DFT results

- NaInSb4 (F222): r2SCAN+rVV10 magnetic moment 0.00 μB per atom
- Ta3Ru2 (R-3m): DFT (PBEsol) magnetic moment 0.00 μB per atom
- Ga2Ge2TeSe (R3m): r2SCAN+D4 magnetic moment 0.00 μB per atom
- LiHg2AlPo4 (I-4): DFT (r2SCAN) magnetic moment 0.00 μB per atom